Computed values

At the scalar-relativistic PBE0 level, a two-atom system of uncharged N and Mg in free space (lowest electronic state found, relative to the separated-atom limit) (remark: not checked against measurements) shows an interaction potential at an internuclear distance of 0.7 Å of 81.57 eV, an interaction potential at an internuclear distance of 0.8 Å of 52.34 eV, an interaction potential at an internuclear distance of 0.9 Å of 35.16 eV, an interaction potential at an internuclear distance of 1 Å of 24.04 eV, an interaction potential at an internuclear distance of 1.1 Å of 16.26 eV and an interaction potential at an internuclear distance of 1.2 Å of 10.68 eV.